First-principles data

## Ta2Nb in I4/mmm, wavelength: 885, thickness: 10
r2SCAN results
CIELAB a*: 5
b* color value (+ yellow, − blue): -4
C* (CIE L*C*h): 7
solar absorptance of a flat surface: 32 %
luminous transmittance T_lum at a film thickness of 10 nm: 36 %
energy width of the hyperbolic regime: 0.00 eV

## Cs6CdC48 in P2/m, wavelength: 633, thickness: 10
PBEsol results
CIELAB a*: 41
b* color value (+ yellow, − blue): 4
C* (CIE L*C*h): 41
solar absorptance of a flat surface: 57 %
daylight transmittance at a film thickness of 10 nm: 93 %
energy width of the hyperbolic regime: 0.97 eV

## Sr4NiAu in Pmc21, wavelength: 633, thickness: 10
PBEsol results
CIELAB a*: 3
b* color value (+ yellow, − blue): -1
C* (CIE L*C*h): 3
solar absorptance of a flat surface: 40 %
daylight transmittance at a film thickness of 10 nm: 44 %
energy width of the hyperbolic regime: 0.00 eV

## K₇AuC₅₈ in P2/m, wavelength: 633, thickness: 10
r2SCAN results
CIELAB a*: 30
b* color value (+ yellow, − blue): 4
C* (CIE L*C*h): 30
solar absorptance of a flat surface: 59 %
daylight transmittance at a film thickness of 10 nm: 91 %
energy width of the hyperbolic regime: 1.07 eV

## K₃AuC₁₄ in P2, wavelength: 633, thickness: 10
PBEsol results
CIELAB a*: 5
b* color value (+ yellow, − blue): -9
C* (CIE L*C*h): 10
solar absorptance of a flat surface: 67 %
daylight transmittance at a film thickness of 10 nm: 82 %
energy width of the hyperbolic regime: 1.42 eV

## NaBa2O in Cmme, wavelength: 633, thickness: 10
r2SCAN+rVV10 results
CIELAB a*: 6
b* color value (+ yellow, − blue): 18
C* (CIE L*C*h): 19
solar absorptance of a flat surface: 46 %
daylight transmittance at a film thickness of 10 nm: 81 %
energy width of the hyperbolic regime: 0.00 eV

## SrYS₂ in R3̄m, wavelength: 633, thickness: 10
PBEsol results
CIELAB a*: 42
b* color value (+ yellow, − blue): -1
C* (CIE L*C*h): 42
solar absorptance of a flat surface: 49 %
daylight transmittance at a film thickness of 10 nm: 90 %
energy width of the hyperbolic regime: 0.00 eV